DFT results

[r²SCAN+rVV10] Pd2Te3 (No. 63): electron mass (along b) = 0.31 m_e, electron mass (along c) = 0.55 m_e, electron mass (along a) = 0.65 m_e
[r²SCAN+U] TlFeCr2O8 (No. 12): electron mass (along b) = 1.2 m_e, electron mass (at 4° from a) = 11 m_e, electron mass (at 4° from the normal to the ab plane) = 34 m_e